Simulation summary

Task: estimate the PBEsol on HSE06 geometries result for the model's 2 Ge atoms bonded to two Ge and two Si in the Si0.75Ge0.25 in a stack of nitrided SiO2 on Si0.75Ge0.25(110) strained to Si (remark: atoms' shifts narrowly missed their lab check; one small model of the interface).
Answer: mean initial-state Ge 2p BE shift vs. the mean line inside the Si$_{0.75}$Ge$_{0.25}$ 0.05 eV, lowest value of the initial-state Ge 2p core-level shift (CLS) with the mean line inside the Si$_{0.75}$Ge$_{0.25}$ set to zero 0.03 eV and max ΔBE(Ge 2p), initial state only, vs. the mean line inside the Si$_{0.75}$Ge$_{0.25}$ 0.07 eV

Q: What does PBEsol on HSE06 geometries give for the model's 10 Ge atoms bonded to two Ge and two Si in the Si0.5Ge0.5 in a stack of HfO2/SiO2 on Si0.5Ge0.5(001) strained to Si (remark: atoms' shifts narrowly missed their lab check; one small model of the interface; the alloy is an ordered stand-in)?
A: The mean initial-state Ge 2p BE shift vs. the mean line inside the Si$_{0.5}$Ge$_{0.5}$ is -0.06 eV, the lowest value of the initial-state Ge 2p core-level shift (CLS) with the mean line inside the Si$_{0.5}$Ge$_{0.5}$ set to zero is -0.19 eV and the max ΔBE(Ge 2p), initial state only, vs. the mean line inside the Si$_{0.5}$Ge$_{0.5}$ is -0.02 eV.

Task: estimate the PBEsol on HSE06 geometries result for the model's 10 Ge atoms bonded to two Ge and two O in the Ge in a stack of Al$_{2}$O$_{3}$/Ge(001) (remark: atoms' shifts narrowly missed their lab check; one small model of the interface).
Answer: site-averaged Ge 2p XPS binding energy shift from the mean peak position inside the Ge (initial-state approximation) 0.25 eV, minimum Ge 2p binding-energy shift in the initial-state approximation, referenced to the mean line inside the germanium -0.28 eV and highest Ge 2p core-level binding-energy shift without final-state effects, measured from the mean line inside the germanium 0.44 eV

Task: estimate the PBEsol on HSE06 geometries result for the model's 26 Ge atoms bonded to four O in the amorphous GeO2 in a stack of GeO$_{2}$/Ge(111) (remark: atoms' shifts narrowly missed their lab check; one small model of the interface; includes this model's interface dipole).
Answer: site-averaged Ge 2p XPS binding energy shift from the mean peak position inside the Ge (initial-state approximation) 0.14 eV, minimum Ge 2p binding-energy shift in the initial-state approximation, referenced to the mean line inside the germanium -0.13 eV and highest Ge 2p core-level binding-energy shift without final-state effects, measured from the mean line inside the germanium 0.40 eV

Q: What does PBEsol on HSE06 geometries give for the model's 100 Ge atoms bonded to four Ge in the Ge in a stack of pseudomorphic Ge on Si(001) (remark: atoms' shifts narrowly missed their lab check; one small model of the interface)?
A: The site-averaged Ge 2p XPS binding energy shift from the mean peak position inside the Ge (initial-state approximation) is 0.00 eV, the minimum Ge 2p binding-energy shift in the initial-state approximation, referenced to the mean line inside the germanium is 0.00 eV and the highest Ge 2p core-level binding-energy shift without final-state effects, measured from the mean line inside the germanium is 0.01 eV.